## SrTaO3 (Imma)
DFT (LDA) results
theoretical band gap: 0.00 eV

## Ba2La2Ag2SeS5 (Cm)
DD-RSH-CAM results
theoretical band gap: 2.54 eV

## MgScZnGa (Pmmm)
hybrid DFT (HSE06) results
theoretical band gap: 0.00 eV

## tetragonal GaLu₂ (I4/mmm), on the lattice of Y2Ga
hybrid DFT (HSE06) results
theoretical band gap: 0.00 eV

## TaNi6Si4 (P-6m2)
DFT (r2SCAN) results
theoretical band gap: 0.00 eV

## rhombohedral aluminum monotelluride (R3m)
B3LYP results
theoretical band gap: 2.09 eV

## AgCs2AlF6 (Fm-3m), on the lattice of AgTl2AlF6
DFT (LDA) results
theoretical band gap: 3.27 eV

## tetragonal Au₂CuSc₃ (P4/mmm)
LAK results
theoretical band gap: 0.00 eV